First-principles data

According to r2SCAN, Mn3TiS6 [R3, no. 146] (at 600 K) has a third-order force as a percentage of the second-order force for classical thermal displacements of 30, a 100 × τ_4ph⁻¹/τ_total⁻¹ for heat-carrying modes of 10 and a percentage of lattice thermal conductivity from wave-like tunnelling of 29. At the r2SCAN+rVV10 level, BiCuS2 [Pnma] (at 300 K) shows a third-order force as a percentage of the second-order force for classical thermal displacements of 22, a 100 × τ_4ph⁻¹/τ_total⁻¹ for heat-carrying modes of 16 and a percentage of lattice thermal conductivity from wave-like tunnelling of 4.